Calculated properties

With DFT (r2SCAN), we obtain for Rb2CaSiO4 [I-4] a total magnetic moment per atom of 0.00 μ_B/atom.

Calculations on delta-AlLiO2 with hybrid DFT (HSE06) yield a total magnetic moment per atom of 0.00 μ_B/atom.

Calculations on cubic Lu2Se4Sn [Fd-3m] with r2SCAN+rVV10 yield a total magnetic moment per atom of 0.00 μ_B/atom.

With DFT (r2SCAN), we obtain for monoclinic Ag2AsS4Tm [P2] (remark: 4f moments left out) a total magnetic moment per atom of 0.00 μ_B/atom.

With r2SCAN+rVV10, we obtain for orthorhombic IIn [Immm] a total magnetic moment per atom of 0.00 μ_B/atom.

With r2SCAN+rVV10, we obtain for CdZnTe2 [I-42d] a total magnetic moment per atom of 0.00 μ_B/atom.

With vdW-DF3-opt2, we obtain for BiTeCl [P63mc] a total magnetic moment per atom of 0.00 μ_B/atom.

With DFT (r2SCAN), we obtain for tetragonal As3LaNi3OSr [P4/nmm] a total magnetic moment per atom of 0.00 μ_B/atom.

With DFT (r2SCAN), we obtain for orthorhombic LuO9P3 [C222_1] a total magnetic moment per atom of 0.00 μ_B/atom.

Calculations on monoclinic As2BeCa [P2_1/m] with DFT (r2SCAN) yield a total magnetic moment per atom of 0.00 μ_B/atom.

With DFT (r2SCAN), we obtain for YNiAs [P-6m2] a total magnetic moment per atom of 0.00 μ_B/atom.

With r2SCAN+rVV10, we obtain for cubic CdIn2S4 [Fd-3m] a total magnetic moment per atom of 0.00 μ_B/atom.

Calculations on monoclinic AuCsSe4 [C2/m] with r2SCAN+rVV10 yield a total magnetic moment per atom of 0.00 μ_B/atom.

With vdW-DF-cx, we obtain for monoclinic Cl2CsHI2 [C2/m] a total magnetic moment per atom of 0.00 μ_B/atom.

Calculations on tetragonal BaF4Pd [I4/mcm] with DFT (r2SCAN) yield a total magnetic moment per atom of 0.00 μ_B/atom.

With DFT (r2SCAN), we obtain for CsGa2SnGe3Te2 [Amm2] a total magnetic moment per atom of 0.00 μ_B/atom.

With hybrid DFT (HSE06), we obtain for Sc2S3 [C2/m] a total magnetic moment per atom of 0.00 μ_B/atom.

Calculations on triclinic Cl2LuNO2 [P-1] with rev-vdW-DF2 yield a total magnetic moment per atom of 0.00 μ_B/atom.

With rev-vdW-DF2, we obtain for cubic GeTe [Fm-3m] a total magnetic moment per atom of 0.00 μ_B/atom.

With DFT (r2SCAN), we obtain for cubic Nd2O7Zr2 [Fd-3m] (remark: 4f moments left out) a total magnetic moment per atom of 0.00 μ_B/atom.

With DFT (r2SCAN), we obtain for hexagonal CaSiZn [P6_3/mmc] a total magnetic moment per atom of 0.00 μ_B/atom.

Calculations on CuNbO3F [P-1] with DFT (r2SCAN) yield a total magnetic moment per atom of 0.00 μ_B/atom.

With DFT (r2SCAN), we obtain for β-tin-type InSb [I-4m2] a total magnetic moment per atom of 0.00 μ_B/atom.

With DFT (r2SCAN), we obtain for hexagonal BBeTi [P6_3/mmc] a total magnetic moment per atom of 0.00 μ_B/atom.

Calculations on tetragonal As2KZn2 [I4/mmm] with DFT (PBEsol) yield a total magnetic moment per atom of 0.00 μ_B/atom.

With DFT (r2SCAN), we obtain for trigonal Cs2O4S [P-3m1] a total magnetic moment per atom of 0.00 μ_B/atom.

With DFT (r2SCAN), we obtain for orthorhombic Au3Ca2Sb [Pmm2] a total magnetic moment per atom of 0.00 μ_B/atom.

With optB86b-vdW, we obtain for Bi2ICl [Cm] a total magnetic moment per atom of 0.00 μ_B/atom.

With r2SCAN+rVV10, we obtain for LiPS4 [C2/m] a total magnetic moment per atom of 0.00 μ_B/atom.

With hybrid DFT (HSE06), we obtain for orthorhombic Ga2Se3 [C222] a total magnetic moment per atom of 0.00 μ_B/atom.

Calculations on tetragonal Ag2BaSbSn [I4mm] with DFT (PBEsol) yield a total magnetic moment per atom of 0.00 μ_B/atom.

With DFT (r2SCAN), we obtain for CaYMg2 [Fm-3m] a total magnetic moment per atom of 0.00 μ_B/atom.